At the r2SCAN+rVV10 on rescaled r2SCAN geometries level, N bound to the Si vacancy in cubic Ni3Si (Pm-3m) (N next to 1 Si and 4 Ni, including the vacancy's formation, N taken from NH3 with release of H2, removed Si referred to the pure element) (remark: not checked against measurements) shows an E_sol (no ZPE) of 5.61 eV and a solution energy with zero-point vibrational energy (ZPVE) evaluated at the r2SCAN level of 5.20 eV.

According to PBEsol on r2SCAN geometries, a palladium atom occupying a ruthenium lattice site (Pd_Ru) in cubic AlRu (Pm-3m) (remark: not checked against measurements) has a defect formation energy of dissolved Pd, chemical potentials fixed by bulk Pd and bulk Ru of -1.03 eV.

At the PBEsol on r2SCAN geometries level, an interstitial Na atom in phosphosilicate glass with P/Si ratio 1/8 (charge +1, Fermi level at mid-gap, mean over cells' lowest sites) (remark: not checked against measurements; the glass is a bond-switching model) shows an E_sol (ref. bulk Na) of -1.90 eV and an insertion energy relative to an isolated Na atom of -3.06 eV.

According to PBE0-D3(BJ) on r2SCAN+rVV10 geometries, one Ne atom in amorphous silicon oxycarbide with 9% C and no H (modelled as Si42C10O64) (at one cell's lowest site, centred 2.92 Å from the nearest atom of the undisturbed glass, closest contact Ne to O 2.92 Å) (remark: not checked against measurements; the glass is a bond-switching model) has a gas insertion energy E_ins (w.r.t. the free gas, negative for binding) of -0.07 eV.

At the rev-vdW-DF2 on r2SCAN+rVV10 geometries level, one Cl2 molecule in a-C:H with a hydrogen content of 36 at.% (simulation cell C96H54) (at one cell's lowest site, centred 1.5 Å from the nearest atom of the undisturbed glass, closest contact Cl to H 2.18 Å) (remark: not checked against measurements; the glass is a bond-switching model; for the intact gas, which may also react with the glass) shows a gas insertion energy E_ins (w.r.t. the free gas, negative for binding) of 1.60 eV.

According to PBEsol on r2SCAN geometries, iridium interstitial in amorphous HfO2 (charge +2, Fermi level at mid-gap, mean over cells' lowest sites) (remark: not checked against measurements; a learned potential made the glass; the glass settled further in some cells) has an E_sol (ref. bulk Ir) of 3.59 eV and an insertion energy relative to an isolated Ir atom of -4.78 eV.

According to PBEsol on r2SCAN geometries, a nickel atom occupying a scandium lattice site (Ni_Sc) in cubic ScAl3 (Pm-3m) (rich limits set by the pure elements or spontaneous vacancies, ignoring other compounds) (remark: not checked against measurements) has a solution energy of Ni under Al-rich conditions, relative to bulk Ni of 0.08 eV and a solution energy of Ni under Sc-rich conditions, relative to bulk Ni of 1.97 eV.

At the optB86b-vdW on r2SCAN geometries level, copper at an interstitial site (Cu_i) in hexagonal TaSi2 (P6222) (remark: not checked against measurements) shows a dissolution energy of Cu, referenced to bulk Cu of 2.51 eV.

At the PBE0-D3(BJ) on r2SCAN+rVV10 geometries level, one N2 molecule in non-crystalline SiO2 (at one cell's lowest site, centred 3.4 Å from the nearest atom of the undisturbed glass, closest contact N to O 3.27 Å) (remark: not checked against measurements; a learned potential made the glass) shows a gas insertion energy E_ins (w.r.t. the free gas, negative for binding) of -0.32 eV.

At the HSE06 on r2SCAN geometries level, an extra Ga atom in organosilicate low-k glass (SiCOH) with one methyl group bonded to each Si (charge +2, Fermi level at mid-gap, mean over cells' lowest sites) (remark: not checked against measurements; the glass is a bond-switching model) shows an insertion energy relative to an isolated Ga atom of 2.23 eV.

At the PBEsol on r2SCAN geometries level, a silicon atom occupying a titanium lattice site (Si_Ti) in hexagonal TiB2 (P6/mmm) (rich limits set by the pure elements or spontaneous vacancies, ignoring other compounds) (remark: not checked against measurements; may not be converged with the cell's size) shows a solution energy of Si under Ti-rich conditions, relative to bulk Si of 5.86 eV and a solution energy of Si under B-rich conditions, relative to bulk Si of 2.47 eV.

At the PBEsol on r2SCAN geometries level, an extra Cu atom in amorphous SiO2 with one OH group to six Si (charge +1, Fermi level at mid-gap, mean over cells' lowest sites) (remark: not checked against measurements; the glass is a bond-switching model) shows an E_sol (ref. bulk Cu) of 1.74 eV and an insertion energy relative to an isolated Cu atom of -2.33 eV.

According to RPBE on r2SCAN geometries, an aluminum atom occupying a nitrogen lattice site (Al_N) in cubic HfN (Fm-3m) (rich limits set by the pure elements or spontaneous vacancies, ignoring other compounds) (remark: not checked against measurements) has a solution energy of Al under Hf-rich conditions, relative to bulk Al of 4.91 eV and a solution energy of Al under N-rich conditions, relative to bulk Al of 5.67 eV.

At the RPBE on r2SCAN geometries level, a tungsten atom occupying a ruthenium lattice site (W_Ru) in cubic TiRu (Pm-3m) (rich limits set by the pure elements or spontaneous vacancies, ignoring other compounds) (remark: not checked against measurements) shows a solution energy of W under Ru-rich conditions, relative to bulk W of 1.37 eV and a solution energy of W under Ti-rich conditions, relative to bulk W of -0.11 eV.

At the HSE06 on r2SCAN geometries level, rhodium interstitial in amorphous Si3N4 (charge 0, mean over cells' lowest sites) (remark: not checked against measurements; a learned potential made the glass; the guest binds to a flaw of the glass in some cells) shows an insertion energy relative to an isolated Rh atom of -3.20 eV.

At the r2SCAN level, an extra Ni atom in amorphous CaMgSi2O6 (charge +3, Fermi level at mid-gap, mean over cells' lowest sites) (remark: not checked against measurements; a learned potential made the glass; charge or spin leaves the guest in some cells) shows an E_sol (ref. bulk Ni) of 4.47 eV and an insertion energy relative to an isolated Ni atom of -0.12 eV.

At the DD-PBE0 on r2SCAN geometries level, an extra Sr atom in organosilicate low-k glass (SiCOH) with one methyl group bonded to each Si (charge +2, Fermi level at mid-gap, mean over cells' lowest sites) (remark: not checked against measurements; the glass is a bond-switching model) shows an insertion energy relative to an isolated Sr atom of -3.39 eV.

At the r2SCAN+rVV10 on rescaled r2SCAN geometries level, Br trapped at a vacancy of Ni in NiAl (Pm-3m) (Br next to 8 Al and 6 Ni, including the vacancy's formation, Br taken from HBr with release of H2, removed Ni referred to the pure element) (remark: not checked against measurements) shows an E_sol (no ZPE) of 5.37 eV and a solution energy with zero-point vibrational energy (ZPVE) evaluated at the r2SCAN level of 5.37 eV.

At the PBEsol on r2SCAN geometries level, ruthenium interstitial in amorphous LaAlO3 (charge +2, Fermi level at mid-gap, mean over cells' lowest sites) (remark: not checked against measurements; a learned potential made the glass) shows an E_sol (ref. bulk Ru) of 3.20 eV and an insertion energy relative to an isolated Ru atom of -4.57 eV.

At the r2SCAN level, tungsten interstitial in amorphous Ti42Si8N50 (relaxed from the largest voids, mean over sites) (remark: not checked against measurements; a learned potential made the glass; the glass settled further at some sites) shows an E_sol (ref. bulk W) of 1.09 eV.

At the optB86b-vdW on r2SCAN geometries level, Ru on N's site in Ti2N (P42/mnm) (rich limits set by the pure elements or spontaneous vacancies, ignoring other compounds) (remark: not checked against measurements) shows a solution energy of Ru under Ti-rich conditions, relative to bulk Ru of 2.99 eV and a solution energy of Ru under N-rich conditions, relative to bulk Ru of 7.34 eV.

According to r2SCAN+rVV10 on rescaled r2SCAN geometries, one carbon atom captured by a single vacancy in cubic V (Im-3m) (C next to 6 V, including the vacancy's formation, C taken from CH4 with release of H2) (remark: not checked against measurements; run without spin, though r2SCAN would give the crystal moments) has an E_sol (no ZPE) of 2.30 eV and a solution energy with zero-point vibrational energy (ZPVE) evaluated at the r2SCAN level of 1.75 eV.

According to PBEsol on r2SCAN geometries, an extra Co atom in borosilicate glass with four B to 15 Si (charge -1, Fermi level at mid-gap, mean over cells' lowest sites) (remark: not checked against measurements; the glass is a bond-switching model) has an E_sol (ref. bulk Co) of 5.61 eV and an insertion energy relative to an isolated Co atom of -0.21 eV.

According to HSE06 on r2SCAN geometries, borosilicate glass with four B for every 15 Si, containing one interstitial In atom (charge +3, Fermi level at mid-gap, mean over cells' lowest sites) (remark: not checked against measurements; the glass is a bond-switching model) has an insertion energy relative to an isolated In atom of 4.53 eV.

According to DD-PBE0 on r2SCAN geometries, an extra Al atom in amorphous SiOₓ with x = 1.75 (charge 0, mean over cells' lowest sites) (remark: not checked against measurements; the glass is a bond-switching model) has an insertion energy relative to an isolated Al atom of -1.16 eV.

At the r2SCAN+rVV10 on r2SCAN geometries level, an interstitial Ga atom in amorphous hydrogenated silicon carbonitride, a-SiCN:H, containing 21 at.% H (charge 0, mean over cells' lowest sites) (remark: not checked against measurements; the glass is a bond-switching model; the guest binds to a flaw of the glass in some cells; the glass settled further in some cells) shows an E_sol (ref. bulk Ga) of -0.08 eV and an insertion energy relative to an isolated Ga atom of -3.11 eV.

At the optB86b-vdW on r2SCAN geometries level, tungsten at an interstitial site (W_i) in hexagonal TaN (P-6m2) (remark: not checked against measurements) shows a dissolution energy of W, referenced to bulk W of 14.07 eV.

According to r2SCAN+rVV10, one H2O molecule in non-crystalline Ga2O3 (at one cell's lowest site, centred 2.24 Å from the nearest atom of the undisturbed glass, closest contact H to O 1.45 Å) (remark: not checked against measurements; a learned potential made the glass; bonds of the glass change; for the intact gas, which may also react with the glass; a lower site may be missing) has a gas insertion energy E_ins (w.r.t. the free gas, negative for binding) of -0.49 eV and a ZPE correction to the solution energy of 0.12 eV.

At the r2SCAN+rVV10 on r2SCAN geometries level, zinc interstitial in amorphous LaAlO3 (charge +1, Fermi level at mid-gap, mean over cells' lowest sites) (remark: not checked against measurements; a learned potential made the glass) shows an E_sol (ref. bulk Zn) of 0.88 eV and an insertion energy relative to an isolated Zn atom of -0.81 eV.

At the rev-vdW-DF2 on r2SCAN+rVV10 geometries level, one H2O molecule in amorphous Al2O3 (at one cell's lowest site, centred 1.59 Å from the nearest atom of the undisturbed glass, closest contact H to O 1.64 Å) (remark: not checked against measurements; a learned potential made the glass; bonds of the glass change; for the intact gas, which may also react with the glass) shows a gas insertion energy E_ins (w.r.t. the free gas, negative for binding) of -0.97 eV.

According to r2SCAN+rVV10 on r2SCAN geometries, an extra Mo atom in amorphous SiOₓ with x = 1.5 (charge +2, Fermi level at mid-gap, mean over cells' lowest sites) (remark: not checked against measurements; the glass is a bond-switching model; the glass settled further in some cells) has an E_sol (ref. bulk Mo) of 6.03 eV and an insertion energy relative to an isolated Mo atom of 0.05 eV.

According to r2SCAN on r2SCAN+rVV10 geometries, one N2 molecule in organosilicate glass (SiCOH) with two methyl groups to three Si (modelled as Si27C18O45H54) (at one cell's lowest site, centred 2.82 Å from the nearest atom of the undisturbed glass, closest contact N to H 2.68 Å) (remark: not checked against measurements; the glass is a bond-switching model) has a gas insertion energy E_ins (w.r.t. the free gas, negative for binding) of -0.04 eV.